First-principles data

Crystal	System	Method	Remark	Result
model native oxide of Cu: Cu₂O(100), bridging OH coverage 5.6 per nm²	reaction O-H* + MoCl5 → O-MoCl4* + HCl at a full inhibitor layer of bis(dimethylamino)dimethylsilane (bound by SiMe2(NMe2)2 + H* → SiC4H12N* + C2H7N; 1.4 per nm²), lateral cell area 1.43 nm², under 10 Pa of gas	transition-state theory on rev-vdW-DF2//r2SCAN+rVV10	not checked against measurements; with estimated vibrations	Arrhenius activation energy for product desorption into the gas phase at 400 °C 0.34 eV; log10 of the desorption rate constant of the gaseous product in s⁻¹ at 400 °C 12.9
amorphous mixed oxide of indium, gallium and zinc in the atomic proportions 5:1:3	O atom (bonded to 3 In; 3.58 Å from the defect) at interstitial H (charge -1; as a hydroxyl; nearest metals Zn at 2.7 Å, In at 2.8 Å, In at 2.8 Å, In at 2.8 Å and Zn at 2.9 Å)	r2SCAN meta-GGA	such values missed their lab check; a learned potential made the glass; it may ionize in a larger cell; metals trap two of the electrons, and in HSE06 such forms are almost never as stable as charge +1; includes a lasting rearrangement of the glass	¹⁷O NMR quadrupolar coupling parameter C_Q 4.82 MHz; electric-field-gradient (EFG) asymmetry η 0.42
Ru(0001) with 6.0×10¹⁴ cm⁻² Cl adsorbed on the terrace	etch step *RuOCl2 + *Cl → RuOCl3(g) (the Ru is an adatom, and takes Cl from the terrace), 1.01 nm² surface cell	r2SCAN+rVV10	the open-shell product is less sure	ZPE(separated products) − ZPE(reactants) -0.04 eV
gaseous NbO(OH)2	name: dihydroxooxoniobium	CCSD(T)//ωB97X-D3(BJ)	not checked against measurements	IE_v 7.94 eV; adiabatic ionization potential 7.65 eV; electron affinity at the fixed neutral geometry 0.87 eV; adiabatic EA 1.06 eV; VDE (anion) 1.11 eV
isolated neutral Ca–Cd diatomic system	lowest state found, E(AB) − E(A) − E(B)	scalar-relativistic CCSD(T)	not checked against measurements	V(r = 0.7 Å) 569.6 eV; V(r = 0.8 Å) 341.0 eV; V(r = 0.9 Å) 214.6 eV; V(r = 1 Å) 140.9 eV; V(r = 1.1 Å) 95.10 eV; V(r = 1.2 Å) 65.33 eV
Al(CH3CH(CH2)CH3)2(CH2CHCH2) adsorbed on Al/Ni-terminated NiAl(110)	-	RPBE//rev-vdW-DF2	the same calculation in rev-vdW-DF2 missed its lab check; some starts fell apart, so it may be short-lived	ΔE_ads (negative for stable adsorption) 0.26 eV; energy of formation from Al(s), CH₄(g) and H₂(g) 10.40 eV
amorphous form of AlOF	reaction AlH* + 2 F* → Al vacancy + AlHF2(g) at a top Al atom (originally bonded to 4 F and 2 O), restructured surface, 1.39 nm² supercell	RPBE//r2SCAN+rVV10	not checked against measurements; one site of one small amorphous model	etch product desorption energy 2.76 eV
initially bare Si(100), with buckled dimers (p(2×2)), after adsorbing 5.1 HBr per nm²	1.18 nm² cell	HSE06//r2SCAN+rVV10	a rebuilt layer, which a real surface needn't reach; r2SCAN+rVV10 missed its lab check on level shifts	valence band maximum of the slab relative to vacuum -6.18 eV; lowest empty electronic level of the slab, measured from vacuum -4.34 eV
gas-phase reaction Zn(C₂H₅)₂ + HCl → Zn(C₂H₅)Cl + C₂H₆	-	transition-state theory with Eckart tunneling on ωB97M-V//ωB97X-D3(BJ)	this method missed its lab check on rates	log10 of the bimolecular rate constant in cm³/(molecule·s) at 100 °C (high-pressure limit) -16.7; log10 of the bimolecular rate constant in cm³/(molecule·s) at 200 °C (high-pressure limit) -16.0; log10 of the bimolecular rate constant in cm³/(molecule·s) at 300 °C (high-pressure limit) -15.5; log10 of the bimolecular rate constant in cm³/(molecule·s) at 400 °C (high-pressure limit) -15.1
V_O in amorphous In-Ga-Zn-O (In:Ga:Zn = 2:3:1 at. ratio)	174-atom supercell, sample 3, EF at the CBM, referenced to ½O₂	HISS	a learned potential made the glass; not checked against measurements	minimum formation energy among the sites for charge +2 3.11 eV; minimum formation energy among the sites for charge 0 2.58 eV
Si-substituted Pca2₁ Hf₀.₅Zr₀.₅O₂, 6.25% of cation sites	zero stress, single Hf₁₅Zr₁₅Si₂O₆₄ SQS cell, homogeneous polarization switching with polar and spacer layers interchanged	DFT (PBEsol)	not checked against measurements; another path to the same state is lower	switching barrier Eb 43.2 meV per formula unit
hydroxylated α-Al₂O₃(0001) (15.3 bridging OH/nm²)	band of the symmetric Si-C stretch of CH3 bonded to Si (mixed with the skeletal bend at Al bonded to six O; one mode per cell) at the reacting site after the step O-H* + SiMe3Cl → O-SiMe3* + HCl, cell area 1.4 nm²	rev-vdW-DF2	the product may have lower forms	mean bond length ⟨r⟩ of the stretching bonds 1.894 Å
InP (space group F-43m) doped with 3.1×10²⁰ cm⁻³ Te occupying 1.56% of the P sublattice	periodic impurity array (q = 0), undoped r2SCAN+rVV10 latt. params., w/o SOC	r2SCAN meta-GGA	not checked against measurements	electron–dopant scattering potential (rms matrix element × cell volume) for states 0.93 Å⁻¹ apart and 0.88 eV from the band edge 39 eV Å³
OH-terminated amorphous InGaZnO₄ (6.9 OH nm⁻²)	C atom (bonded to H and 2 O) of intact adsorbed HCOOH, adsorbed at a surface density of 0.86 × 10¹⁴ per cm²	r2SCAN ΔSCF on r2SCAN+rVV10 geometries	not checked against measurements; one small patch, and a learned potential made the glass; the surface is metastable, as it has a lower form; less sure, as electrons probably drifted into a level that the hole pulls down	C 1s binding energy shift vs. gaseous HCOOH (reference C bonded to H and 2 O) -1.68 eV; final-state (screening) part of the C 1s shift (relative to C bonded to H and 2 O in gaseous HCOOH) -2.12 eV
the reaction Mo(OH)Cl4* → MoCl4* + OH* on Mo(111)	-	rev-vdW-DF2	this method puts whole depositions too far uphill	ΔE of reaction with adsorbates at infinite separation 0.15 eV
(101)-oriented α-cristobalite SiO₂ with a single-silanol surface concentration of 4.9 × 10¹⁴ cm⁻²	Hf atom (in ClH2HfO2; bonded to 2 O and Cl, and to 2 O of the surface) of the adsorbed product of the step O-HfCl2(OH)* + H2O → O-HfCl(OH)2* + HCl (earlier: HfCl4 binds at O-H and loses Cl as HCl, then H2O replaces the grafted group's Cl with OH, releasing HCl), adsorbed at a surface density of 0.61 × 10¹⁴ per cm²	r2SCAN+rVV10	the product may have lower forms	Hf-O bond length (min) 1.89 Å; max. Hf-O bond distance 2.00 Å; Hf–Cl bond length 2.41 Å; shortest adsorbate–surface Hf–O distance 1.93 Å; length of the longest bond from hafnium to surface oxygen 2.36 Å; Δz above the uppermost heavy atom of the adsorbate-free surface 1.2 Å
gaseous RuI2(CO)3	name: tricarbonyldiiodoruthenium	binary-encounter-Bethe (BEB) theory on Hartree-Fock orbitals with an ωB97M-V threshold	not checked against measurements; its ionization threshold is unsure; Hartree-Fock's electronic state may differ from DFT's	total ionisation cross section σ_ion for 70 eV electrons 21.4 Å²; total ionisation cross section σ_ion for 100 eV electrons 20.7 Å²; total ionisation cross section σ_ion for 200 eV electrons 16.5 Å²; total ionisation cross section σ_ion for 500 eV electrons 9.76 Å²; total ionisation cross section σ_ion for 1000 eV electrons 5.95 Å²
borophosphosilicate glass with a 3:2:14 molar ratio of boron to phosphorus to silicon (model composition Si₂₈B₆P₄O₇₅)	reaction Si-O + HF → Si-F + H-O of one molecule with one Si-O bond, for one representative 1.61 Å Si–O bond, attacked Si coordinated by 4 O, leaving O by 2 Si, Si–O–Si angle 150°	r2SCAN on r2SCAN+rVV10 geometries	barely checked against measurements; the glass is a bond-switching model; probably about 0.2 eV too low, to judge by coupled cluster on molecules	transition state energy ETS (referenced to the free gas and pristine glass) 1.13 eV; activation energy Ea from the lowest-energy pre-reaction state at the bond 1.44 eV
the reaction AlHF2* → AlF2* + H* on Al/Ir-terminated IrAl(110)	-	optB88-vdW//rev-vdW-DF2	this method puts whole depositions too far uphill; a bond is so stretched that an adsorbate may be little more than its pieces	ΔE of reaction with adsorbates at infinite separation 0.02 eV
cleavage of the Si–N bond of Si(NH₂)₂-NH in cyclic Si(NH₂)₂NH(SiH₂NH), a cluster model for silicon nitride, by aqueous HF₂⁻	associative pathway, 3 additional explicit waters, etchant concentration 1 mol/L	LC-ωPBE-D3(BJ)/SMD//B3LYP-D4	this method missed its lab check; ωB97M-V's Si-N barriers are far below those from measured etch rates	free energy of activation ΔG_act (25 °C, max. rise from reactants or any prior minimum) 39.2 kJ mol⁻¹; log10 of the reaction rate per bond in 1/s from the Eyring equation at 25 °C with 1 M etchant 5.9
the gas-phase reaction NiCl2(C2H4) → NiCl2 + C2H4	-	a collision-limit estimate on r2SCAN-D4//PBE0-D3(BJ)	not checked against measurements	upper limit of log10 k∞ (k∞ in s⁻¹) at 200 °C 9.1; upper limit of log10 k∞ (k∞ in s⁻¹) at 300 °C 10.4; upper limit of log10 k∞ (k∞ in s⁻¹) at 400 °C 11.2
the Σ51 (551)[1-10] symmetric tilt grain boundary in rock-salt TaC	-	r2SCAN meta-GGA	not checked against measurements	ideal work of separation 5.09 J/m2
gas-phase dissociative electron attachment e⁻ + InEtCl2 → InEtCl + Cl⁻	-	ωB97M-V//ωB97X-D3(BJ)	not checked against measurements	thermodynamic threshold energy at 0 K 0.35 eV
cyclo[C(CCO)CCHCHCH]* → cyclo[C(C)CCHCHCH]* + CO* on the Rh(211) surface	-	optB88-vdW//rev-vdW-DF2	not checked against measurements	ΔE of reaction with adsorbates at infinite separation -0.70 eV